{"compound": "In4AlGaAs2Sb4", "space_group": "#21", "method": "DFT-PBEsol", "remark": "doubtful: the cell and its end members may not have kept one structure", "ΔE_mix vs. F222 In2AlAsSb2 and F222 In2GaAsSb2 [meV atom⁻¹]": -0.273}